First-principles data

Formula, Space group, System, Theory, Remark, Result
amorphous As2Se3, -, "reaction As-As + H2O → As-OH + H-As of one molecule with one As-As bond, at one 2.57 Å bond picked for a low transition state and for a low product, with the attacked As bonded to 2 Se and 1 As, and the leaving As to 2 Se and 1 As at angles of 97° and 98° to the bond", transition-state theory on r2SCAN+rVV10, not checked against measurements; a learned potential made the glass; a higher saddle may lie on the way; no tunnelling or back reaction, "pre-exponential factor including the ZPE term at 25 °C (log10 of the value in s⁻¹) 14.0; log10(k/s⁻¹) at 400 °C, with the molecule already next to the bond 3.5; base-10 logarithm of the per-bond reaction rate in s⁻¹ under equilibrium with the gas phase (p = 1 bar, T = 400 °C) -1.0; pre-exponential factor including the ZPE term at 400 °C (log10 of the value in s⁻¹) 12.7; log10(k/s⁻¹) at 900 °C, with the molecule already next to the bond 7.0; base-10 logarithm of the per-bond reaction rate in s⁻¹ under equilibrium with the gas phase (p = 1 bar, T = 900 °C) 1.8"
hexagonal Ru, P6_3/mmc, "(0 1 -1 12) free surface, stepped surface with (0001) terraces, unreconstructed", LDA on rescaled PBEsol geometries, not checked against measurements, workfunction 5.18 eV
perovskite BaTiO3 with 1 Mg for Ba in 8 formula units, -, "stress-free, space group P4mm, pseudocubic axes a ≤ b ≤ c", LDA, the same calculation in PBEsol on the r2SCAN+rVV10 structure missed its lab check, electronic dielectric constant along a 6.20; bb component of the electronic dielectric tensor 6.20; ε_∞ along c 5.59
amorphous phase of InGaZnO4 (3 K/ps quench), -, "In atom (bonded to 6 O; 3.92 Å from the defect) at an O vacancy holding one H (charge -1; as H on metal; the missing O was bonded to 2 In and 1 Zn; nearest metals In at 1.8 Å, In at 1.8 Å, Zn at 2.0 Å, Ga at 3.0 Å and Ga at 3.4 Å)", r2SCAN, "not checked against measurements; a learned potential made the glass; metals trap two of the electrons, and in HSE06 such forms are almost never as stable as charge +1; without the cell's charged background, about 0.2 eV higher per unit of positive charge; with the core hole its sign may differ", "initial-state indium 1s core-electron binding energy minus its mean value in the film without defects -0.10 eV; In 1s binding energy shift in the initial-state approximation, relative to the same atom without the defect 0.02 eV"
"freestanding Hf0.5Zr0.5O2 membrane with (001) faces and 12 cation layers, derived from the polar oIII polymorph (Pca2_1)", -, "P ∥ c, alternating Hf/Zr planes, 1 × (OH⁻ on the P+ face, H⁺ on the P− face) adsorbed per 26 Å²", one-shot HSE06 on r2SCAN+rVV10 orbitals and geometries, not checked against measurements; sensitive to the arrangement of H; the k-mesh can miss a band edge, ionization energy I at the face with positive polarization charge 7.70 eV; IE of the P⁻ face 7.08 eV; E_ea (positively polarised face) 2.54 eV; χ (P⁻ surface) 1.92 eV; calculated bandgap (counting any surface states) 5.17 eV
"GaAs(110) slab, initially bare, with Cl surface coverage of 13.3 atoms per square nanometre", -, "reaction 1/2 Cl2(g) → Cl(surface), surface area of 1.35 nm² per cell", HSE06//r2SCAN+rVV10, "r2SCAN+rVV10 missed its lab check on metals; a rebuilt layer, which a real surface needn't reach", "coverage-averaged reaction energy, 0 → this coverage -1.37 eV; mean reaction energy between 11.8 nm⁻² and this coverage -0.99 eV"
"Al0.67Sc0.33N in the flat-layer P6_3/mmc-type hexagonal structure (planarity imposed), 8.33% of cation sites occupied by Y", -, "pinned to the wurtzite polymorph's (0001) surface mesh, biaxial in-plane strain of 0%, cation disorder from a single Al28Sc16Y4N48 SQS", HSE06 on r2SCAN+rVV10 geometries, this method missed its lab check, calculated bandgap (counting any defect levels) 2.18 eV
amorphous In-Ga-O with In:Ga = 1:5, -, "Ga atom (bonded to 4 O; 2.94 Å from the defect) at interstitial H (charge +1; as a hydroxyl; nearest metals Ga at 2.4 Å, Ga at 2.5 Å, In at 2.5 Å, Ga at 2.8 Å and Ga at 2.9 Å)", r2SCAN, "not checked against measurements; a learned potential made the glass; without the cell's charged background, about 0.2 eV higher per unit of positive charge; with the core hole its sign may differ", "initial-state gallium 1s core-electron binding energy minus its mean value in the film without defects 0.65 eV; Ga 1s binding energy shift in the initial-state approximation, relative to the same atom without the defect 0.07 eV"
amorphous In-Zn-O with In:Zn = 5:1, -, "O atom (bonded to 4 In; 2.92 Å from the defect) at interstitial H (charge -1; as H on metal; nearest metals In at 2.0 Å, In at 2.0 Å, In at 2.7 Å, In at 3.1 Å and In at 3.2 Å)", LAK on r2SCAN geometries, such values missed their lab check; a learned potential made the glass; usually not the lowest form at this charge; includes a lasting rearrangement of the glass, oxygen-17 quadrupolar coupling C_Q 2.57 MHz
gas-phase dissociative ionization e⁻ + SiMe2(OtBu) → SiMe2 + OtBu⁺ (rearranged) + 2 e⁻, -, -, ωB97M-V//ωB97X-D3(BJ), not checked against measurements, thermochemical onset at 0 K 9.49 eV
"orthorhombic (oIII, Pca2_1) ZrO2 with 1.56% of its oxygen sites left vacant without charge compensation", -, "Pbcm-mediated uniform switching, O displaced through the metal planes, Zr32O63 supercell, no external stress", LDA, not checked against measurements, "ferroelectric switching barrier 116.8 meV per formula unit; relative energy of the reversed state (initial state = 0, dopants not redistributed) 0.2 meV per formula unit; c-axis spontaneous polarization, half the polarization change on switching 64.9 μC cm⁻²"
polar orthorhombic (Pca21) Hf0.75Zr0.25O2, -, "stress-free, one quasi-random Hf24Zr8O64 cell", r2SCAN+rVV10, not checked against measurements, "bulk modulus K (VRH) 226 GPa; isotropic aggregate shear modulus, (G_V + G_R)/2 119 GPa"